Simulation summary

LaAu5 (space group P6/mmm) by DFT-r2SCAN -> ε″ (interband, 3 eV) 9.0, ε″ (interband, 5 eV) 6.2
YScAl4 (space group F-43m) by DFT-r2SCAN -> ε″ (interband, 0.5 eV) 51, ε″ (interband, 0.75 eV) 26, ε″ (interband, 1 eV) 23, ε″ (interband, 1.25 eV) 26, ε″ (interband, 1.5 eV) 31, ε″ (interband, 2 eV) 39
Ba2Zn4Ga3Ge (space group P-4m2) by DFT-r2SCAN -> ε″ (interband, 3 eV) 15, ε″ (interband, 5 eV) 5.7
CaRh5Sb2 (space group Immm) by DFT-r2SCAN -> ε″ (interband, 3 eV) 9.8, ε″ (interband, 5 eV) 6.2
Ba2PdZn6Ga (space group R-3m) by DFT-r2SCAN -> ε″ (interband, 3 eV) 10, ε″ (interband, 5 eV) 4.2
Sr2RhPdAl6 (space group R-3m) by DFT-r2SCAN -> ε″ (interband, 0.5 eV) 35, ε″ (interband, 0.75 eV) 33, ε″ (interband, 1 eV) 30, ε″ (interband, 1.25 eV) 29, ε″ (interband, 1.5 eV) 27, ε″ (interband, 2 eV) 20
Ca2MgSbN (space group P4/mmm) by DFT-r2SCAN -> ε″ (interband, 0.5 eV) 4.1, ε″ (interband, 0.75 eV) 3.5, ε″ (interband, 1 eV) 3.1, ε″ (interband, 1.25 eV) 2.9, ε″ (interband, 1.5 eV) 2.9, ε″ (interband, 2 eV) 3.3
Y2MnAl3 (space group R-3m) by DFT-r2SCAN -> ε″ (interband, 3 eV) 11, ε″ (interband, 5 eV) 11
Ca2MgAg4Al3 (space group P-4m2) by DFT-r2SCAN -> ε″ (interband, 3 eV) 4.5, ε″ (interband, 5 eV) 4.4
Pt2Ga3 (space group P-3m1) by DFT-r2SCAN -> ε″ (interband, 0.5 eV) 42, ε″ (interband, 0.75 eV) 25, ε″ (interband, 1 eV) 12, ε″ (interband, 1.25 eV) 13, ε″ (interband, 1.5 eV) 14, ε″ (interband, 2 eV) 18
La3Pt3Zn (space group Cmcm) by DFT-r2SCAN -> ε″ (interband, 3 eV) 8.6, ε″ (interband, 5 eV) 8.6
HfZr2Pd2 (space group P4/mbm) by DFT-r2SCAN -> ε″ (interband, 3 eV) 9.4, ε″ (interband, 5 eV) 8.6
HfTiSbP (space group P-3m1) by DFT-r2SCAN -> ε″ (interband, 3 eV) 17, ε″ (interband, 5 eV) 8.7
YIrSn3 (space group I4mm) by DFT-r2SCAN -> ε″ (interband, 3 eV) 17, ε″ (interband, 5 eV) 8.8
Ba2Mg17 (space group R-3m) by DFT-r2SCAN -> ε″ (interband, 3 eV) 4.8, ε″ (interband, 5 eV) 1.1
Th2ScNi2 (space group P4/mbm) by DFT-r2SCAN -> ε″ (interband, 3 eV) 18, ε″ (interband, 5 eV) 9.1